First-principles data

* wurtzite GaN (space group P63mc), As on N's site next to As on N's site, charge +1, spin 1/2, about Cs symmetry, nucleus: Ga with 3 N at 1.92 Å and 1 As at 2.34 Å, 2.34 Å from the atom with the most spin, mean of 2 alike: hybrid DFT (HSE06) (remark: the isotropic part lacks core polarization) ⁶⁹Ga isotropic hyperfine coupling 108 MHz, dipolar hyperfine coupling T(⁶⁹Ga) (A∥ = A_iso + 2T) 26.3 MHz